Formula & Space group & System & Method & Remark & Result \\
\hline
gallium arsenide (GaAs) & - & Te–O complex (Te$_{\mathrm{As}}$–O$_{\mathrm{As}}$), charge +1, spin 1/2, about C1 symmetry, nucleus: Ga with 4 As at 2.45 Å, 4.05 Å from the atom with the most spin, the lower in isotropic coupling's size of 2 such & DD-PBE0 on HSE06 geometries & this charge is never the stable one & net spin on the atom (in its Voronoi cell) 0.023 electrons \\
sphalerite (zinc sulfide) & - & Pd at the Zn position (Pd$_{\mathrm{Zn}}$), chemical potentials referenced to the elemental phases & DFT-HSE06 & a hybrid suits this metal reservoir poorly; not checked against measurements & formation energy with Fermi level in mid gap 2.58 eV; most stable charge with Fermi level in mid gap -1 e; formation energy with Fermi level at valence band top (charge +1) 2.13 eV; formation energy with Fermi level at valence band top (charge 0) 2.61 eV; formation energy with Fermi level at valence band top (charge -1) 4.27 eV; formation energy with Fermi level at valence band top (charge -2) 7.37 eV \\
4H-silicon carbide & - & Cl–B complex (Cl$_{\mathrm{C}}$–B$_{\mathrm{C}}$), 4H polytype, charge -1, C1 symmetry, local vibrational mode: the only one, mainly a stretch of Si-B & DFT-r2SCAN & may lie within the host's longitudinal optical band & isotope shift of the harmonic wavenumber (¹⁰B in place of ¹¹B at the defect's B) 32.3 cm-1; isotope shift of the harmonic wavenumber (³⁰Si in place of ²⁸Si at a Si 1.85 Å from the defect's B) -4.0 cm-1 \\
vapor-phase ligand metathesis of TiH$_{2}$Cl$_{2}$ with SiH$_{4}$ giving TiH$_{3}$Cl and SiH$_{3}$Cl & - & - & collision-limit rate theory on CCSD(T)//ωB97X-D3(BJ) & not checked against measurements; no saddle was found, and the real rate may be far lower; the pair may lose H2 instead; one step's saddle wasn't found in DFT & log10 of an upper bound on the rate constant in cm³ molecule⁻¹ s⁻¹ (100 °C, high-pressure limit) -27.2; log10 of an upper bound on the rate constant in cm³ molecule⁻¹ s⁻¹ (200 °C, high-pressure limit) -23.3; log10 of an upper bound on the rate constant in cm³ molecule⁻¹ s⁻¹ (300 °C, high-pressure limit) -20.7; log10 of an upper bound on the rate constant in cm³ molecule⁻¹ s⁻¹ (400 °C, high-pressure limit) -18.9 \\
silicon (Si) & - & substitutional Bi atom (Bi$_{\mathrm{Si}}$), charge 0, spin 1/2, about Td symmetry, nucleus: Si with 4 Si at 2.36 Å, 6.8 Å from the atom with the most spin, mean of 4 alike & PBEsol on HSE06 geometries & the cell is far too small for this state & net spin on the atom (in its Voronoi cell) 0.002 electrons \\
Br adsorbed on clean Mo(100), coverage 5.1 nm⁻² & - & 0.79 nm² surface cell & r2SCAN+rVV10 & r2SCAN+rVV10's magnetism here may be an artefact & mean Bader charge (added Br bonded to 4 Mo) -0.60 e; mean Br-Mo bond length (added Br bonded to 4 Mo) 2.881 Å \\
wurtzite AlN co-doped with Be (16.7% of cation sites) and Si (16.7% of cation sites) & - & stress-free, one Al$_{32}$Be$_{8}$Si$_{8}$N$_{48}$ SQS, homogeneous ferroelectric reversal along the path through the layered-hexagonal nonpolar reference & r2SCAN+rVV10 & - & volume per cation site (at the transition state) 18.46 Å³; c/a ratio (at the transition state) 1.298; calculated band gap (at the transition state) 3.47 eV \\
rhombohedral lanthanum aluminate & - & vanadium at the Al position & DFT-r2SCAN & - & distance from the V atom to its nearest neighbour, O (charge -1) 2.03 Å; displacement of the V atom from the lattice site (charge -1) 0.00 Å \\
clean wurtzite ZnO(10-10) & - & surface Zn atom (bonded to 3 O, and to O of the adsorbate; 0.1 Å above the adsorbate-free surface's top heavy atom) beside reacted acetic acid (split into C2H3O2 (on Zn) and H (on O)), 0.75 nm⁻² coverage & HSE06 ΔSCF on r2SCAN+rVV10 geometries & its calibration, in a metal, may not carry over; other products may be lower & core-level Zn 2p3/2 binding energy (from the vacuum level of the adsorbate-free surface, calibrated to one measured line) 1026.14 eV \\
bare Cu(100) & - & surface Cu atom (bonded to 8 Cu, and to C of the adsorbate; level with the adsorbate-free surface's top heavy atom; one of 4 alike) beside reacted Mo(CO)6 (split into C5MoO5 (on Cu) and CO (on Cu)), coverage 0.99 per nm² & RPBE ΔSCF on r2SCAN+rVV10 geometries & its lab check passed, but had no case like this; other products may be lower & core-level Cu 2p3/2 binding energy (from the Fermi level, calibrated to one measured line) 932.89 eV; core-level Cu 2p3/2 binding-energy shift (relative to the substrate's own line) 0.08 eV \\
slab model of the orthorhombic Pca21 Hf$_{0.5}$Zr$_{0.5}$O$_{2}$ (001) surface (free-standing, 6 cation layers) & - & P ∥ c, Hf/Zr layer-ordered, 1×2 supercell, passivated by 2 OH⁻ on the +P face and 2 H⁺ on the −P face, 1 Mg_Hf + 1 V_O per 53 Å², dopants in the top cation layer of the +P face & r2SCAN+rVV10 & not checked against measurements & mean change on doping in the bond vectors of cation layer 1 (counted from the polarization's positive face) 0.48 Å; mean change on doping in the bond vectors of cation layer 2 (counted from the polarization's positive face) 0.13 Å; mean change on doping in the bond vectors of cation layer 3 (counted from the polarization's positive face) 0.05 Å; mean change on doping in the bond vectors of cation layer 4 (counted from the polarization's positive face) 0.02 Å; mean change on doping in the bond vectors of cation layer 5 (counted from the polarization's positive face) 0.01 Å; mean change on doping in the bond vectors of cation layer 6 (counted from the polarization's positive face) 0.00 Å \\
In3AlAs4 & P-43m & Pt on Al's site, an ordered alloy & r2SCAN+rVV10 with HSE06 band edges & - & lowest stable charge -1 e \\